Calculated properties

r2SCAN gives tetragonal Y<sub>3</sub>Ru<sub>2</sub>In (space group No. 123) a calculated bandgap energy of 0.00 eV.
HSE06 predicts that hexagonal Fe<sub>3</sub>GeTe<sub>2</sub> (space group No. 194) has a calculated bandgap energy of 0.00 eV.
HSE06 predicts that trigonal Li<sub>2</sub>HfBr<sub>6</sub> (space group No. 163) has a calculated bandgap energy of 4.32 eV.
r²SCAN+rVV10 gives monoclinic Cs<sub>2</sub>GaAcI<sub>6</sub> (space group No. 12) a calculated bandgap energy of 3.06 eV.
HSE06 gives Na3NpSn2Se6 (space group C2/m) a calculated bandgap energy of 0.00 eV.
HSE06 gives tetragonal NaCe<sub>2</sub>Se<sub>4</sub> (space group No. 122) a calculated bandgap energy of 0.00 eV.
r2SCAN predicts that tetragonal MgPd<sub>4</sub>PtAs (space group No. 123) has a calculated bandgap energy of 0.00 eV.
HSE06 predicts that tetragonal SrSnBi<sub>2</sub> (space group No. 123) has a calculated bandgap energy of 0.00 eV.